| Compound | Space group | System | Functional | Remark | Surface energy [J/m²] |
|---|---|---|---|---|---|
| (11-20)-oriented hexagonal Hf1 N4 Nb2 W1 surface | #187 | 5.9 Å film | HSE06 hybrid DFT | doubtful: it includes the strain energy of another functional's geometry | 2.27 |
| GeSiC | I41md | (110) surface, 5.9 Å film | HSE06 hybrid DFT | doubtful: it includes the strain energy of another functional's geometry | 1.96 |
| (110)-oriented cubic Au1 Ba2 Sb1 surface | #225 | 14.3 Å film | PBEsol+D3 | doubtful: it includes the strain energy of another functional's geometry | 0.72 |
| (010)-oriented monoclinic As1 Sb1 Se2 U2 surface | #11 | 8.0 Å film | DFT-LDA | doubtful: it includes the strain energy of another functional's geometry | 1.23 |
| (11-20)-oriented rhombohedral Mg2 S3 Te2 Zn3 surface | #160 | 4.1 Å film | PET-OMAD-S (machine-learned potential) | - | 0.33 |
| (110)-oriented tetragonal Al1 Pd5 Zn4 surface | #123 | 4.4 Å film | r2SCAN+SOC | doubtful: it includes the strain energy of another functional's geometry | 1.35 |
| (100)-oriented tetragonal Bi2 Pd4 Sr1 surface | #136 | 12.3 Å film | PET-OMat-S (machine-learned potential) | - | 0.54 |
| (010)-oriented orthorhombic Al2 Ru3 Ti1 surface | #65 | 12.7 Å film | PET-MAD-S 1.6 (machine-learned potential) | - | 2.30 |
| (010)-oriented monoclinic Al3 As2 In1 P2 surface | #8 | 8.0 Å film | r2SCAN+D3(BJ) | - | 0.99 |
| hexagonal cesium trichlorovanadate(II) | #194 | (11-20) slab, 14.4 Å film | HSEsol | not the ground state; doubtful: it includes the strain energy of another functional's geometry | 0.16 |
| (001)-oriented orthorhombic Ni2 Y1 Zn1 surface | #51 | 19.6 Å film | DFT (PBEsol) | - | 1.04 |
| (110)-oriented tetragonal Fe4 Hf5 Mo1 surface | #123 | 8.8 Å film | PET-OMat-S (machine-learned potential) | - | 2.07 |
| (100)-oriented orthorhombic Ba1 F4 H2 O2 Te1 surface | #31 | 12.3 Å film | PBEsol+D3(BJ) | doubtful: it includes the strain energy of another functional's geometry | 0.34 |
| α-PbO2-type SnO2 | Pbcn | (110) surface, 11.0 Å film | DFT (PBEsol) | - | 1.32 |
| LaYCo2 | Amm2 | (010) surface, 10.0 Å film | PET-OMat-S (machine-learned potential) | - | 1.04 |
| (001)-oriented monoclinic Ni2 Pd1 Sn4 surface | #12 | 15.2 Å film | SG4 | doubtful: it includes the strain energy of another functional's geometry | 1.20 |